DFT results

## matlockite-type CaHBr, -1% biaxial strain in the (001) plane
GW (G0W0 from PBE) results
calculated direct band gap: 6.286 eV

## orthorhombic BaCaZr2O6 (Cmmm)
GW (G0W0 from PBE) results
calculated direct band gap: 4.829 eV

## orthorhombic Mg2ZnO3 (Pmmm), at 4.5 GPa
PBE+D3(BJ) results
calculated direct band gap: 2.846 eV

## monoclinic BaSr3Si4N8 (Cm), +3% biaxial strain in the (001) plane, other dimensions held
HSE06@PBE results
calculated direct band gap: 3.837 eV

## orthorhombic In2AlP2As (Imm2), on the lattice of In2GaP2As
PBE0@PBE results
calculated direct band gap: 2.351 eV

## hexagonal GaNbC2 (P63mc)
DFT (PBE) results
calculated direct band gap: 0.589 eV

## buetschliite (K2CaC2O6)
HSE06 hybrid DFT results
calculated direct band gap: 6.290 eV

## tetragonal Al6Sb5Bi (P-4m2)
HSE06 hybrid DFT results
calculated direct band gap: 1.659 eV

## trigonal W4S3Se5 (P3m1)
PBE+D3(BJ) results
calculated direct band gap: 1.270 eV

## Hf4S3Te3Se2, two-dimensional (2D) nanosheet, +1% biaxial strain in its plane
HSE06 hybrid DFT results
calculated direct band gap: 0.464 eV

## MoSeTe (P-3m1), +1.5% biaxial strain in the (0001) plane, other dimensions held
optB88-vdW results
calculated direct band gap: 1.103 eV

## tetragonal PbCaZr2O6 (I-42m)
r2SCAN meta-GGA results
calculated direct band gap: 3.824 eV